Calculated properties

Task: estimate the r2SCAN+U result for Rb<sub>3</sub>CoF<sub>6</sub> (#2).
Answer: formation energy from the elements -2.73 eV per atom

Q: What does r2SCAN give for Y<sub>2</sub>ScRh<sub>3</sub> (#123)?
A: The formation energy from the elements is -0.92 eV per atom.

Q: What does r2SCAN give for Sr<sub>2</sub>Zn<sub>3</sub>Al (#187)?
A: The formation energy from the elements is -0.25 eV per atom.

Q: What does r2SCAN give for Mg<sub>4</sub>RuIrGe<sub>2</sub> (#187)?
A: The formation energy from the elements is -0.39 eV per atom.

Q: What does r2SCAN give for Cd4SeF6 (R-3m)?
A: The formation energy from the elements is -2.15 eV per atom.

Task: estimate the r2SCAN result for MgIn<sub>2</sub>Ga<sub>2</sub> (#127).
Answer: formation energy from the elements 0.01 eV per atom

Task: estimate the r2SCAN+rVV10 result for Na<sub>3</sub>TlAt<sub>4</sub> (#65).
Answer: formation energy from the elements -1.07 eV per atom

Q: What does r2SCAN give for Sr<sub>2</sub>EuRhO<sub>6</sub> (#14)?
A: The formation energy from the elements is -2.36 eV per atom.

Task: estimate the r2SCAN result for Sc<sub>3</sub>TaFe<sub>8</sub> (#156).
Answer: formation energy from the elements -0.14 eV per atom

Q: What does r2SCAN give for GdTiSbO6 (P312)?
A: The formation energy from the elements is -2.81 eV per atom.

Task: estimate the r2SCAN result for LiAgPa2O6 (R3).
Answer: formation energy from the elements -3.04 eV per atom

Q: What does r2SCAN give for Ba<sub>4</sub>Cu<sub>3</sub>O<sub>6</sub>Se (#229)?
A: The formation energy from the elements is -1.94 eV per atom.

Task: estimate the r2SCAN result for NaLi<sub>2</sub>PuCl<sub>6</sub> (#146).
Answer: formation energy from the elements -2.21 eV per atom

Q: What does r2SCAN+U+rVV10 give for Cu<sub>2</sub>AsCl<sub>6</sub> (#15)?
A: The formation energy from the elements is -0.69 eV per atom.

Q: What does r2SCAN+rVV10 give for KAc<sub>5</sub>Se<sub>8</sub> (#82)?
A: The formation energy from the elements is -2.33 eV per atom.

Task: estimate the r2SCAN+rVV10 result for Gd<sub>2</sub>CdS<sub>4</sub> (#227).
Answer: formation energy from the elements -1.89 eV per atom

Task: estimate the r2SCAN result for BaGaAlH<sub>2</sub> (#156).
Answer: formation energy from the elements -0.51 eV per atom

Task: estimate the r2SCAN result for Hf<sub>3</sub>ZrBi<sub>2</sub>As<sub>2</sub> (#156).
Answer: formation energy from the elements -0.79 eV per atom

Task: estimate the r2SCAN result for Ni<sub>2</sub>RhCu<sub>3</sub> (#11).
Answer: formation energy from the elements 0.09 eV per atom

Task: estimate the r2SCAN result for ScMnCo (#74).
Answer: formation energy from the elements -0.23 eV per atom

Task: estimate the r2SCAN result for Ba<sub>2</sub>Zn<sub>15</sub>Ga<sub>2</sub> (#166).
Answer: formation energy from the elements -0.17 eV per atom

Task: estimate the r2SCAN result for Cu<sub>4</sub>InGa (#12).
Answer: formation energy from the elements -0.01 eV per atom

Q: What does r2SCAN give for Fe<sub>4</sub>CoGa<sub>2</sub> (#166)?
A: The formation energy from the elements is -0.10 eV per atom.

Q: What does r2SCAN+rVV10 give for BaSr2O (Fd-3m)?
A: The formation energy from the elements is -1.37 eV per atom.

Task: estimate the r2SCAN result for ThHfN<sub>2</sub>Te (#11).
Answer: formation energy from the elements -1.85 eV per atom

Q: What does r2SCAN give for Y<sub>4</sub>Ir<sub>7</sub>Ge<sub>6</sub> (#229)?
A: The formation energy from the elements is -0.94 eV per atom.

Task: estimate the r2SCAN result for FeNiB (#46).
Answer: formation energy from the elements -0.21 eV per atom

Q: What does r2SCAN+rVV10 give for K<sub>5</sub>V<sub>2</sub>S<sub>6</sub> (#15)?
A: The formation energy from the elements is -1.37 eV per atom.

Q: What does r2SCAN+U+rVV10 give for Cs2MnI2Cl2 (C2/m)?
A: The formation energy from the elements is -1.69 eV per atom.

Task: estimate the r2SCAN result for CuInGa (#129).
Answer: formation energy from the elements -0.06 eV per atom

Task: estimate the r2SCAN result for Pr2WN4 (Fddd).
Answer: formation energy from the elements -1.32 eV per atom

Task: estimate the r2SCAN+rVV10 result for Ag<sub>2</sub>CdGeCl<sub>6</sub> (#146).
Answer: formation energy from the elements -0.94 eV per atom